[r2SCAN] Sc₂AlIn₃N₆ [C2/m, no. 12]: volume per atom = 11.6 Å3/atom
[MACE-MPA-0 (machine-learned potential)] YTiO₂S [P4/mmm, no. 123]: volume per atom = 14.6 Å3/atom
[SevenNet-0 (machine-learned potential)] ordered W₀.₅Mo₀.₅O₃ [P2₁, no. 4]: volume per atom = 14.5 Å3/atom
[PET-OMAD-S (machine-learned potential)] GaSc3N4 [C2/m]: volume per atom = 10.7 Å3/atom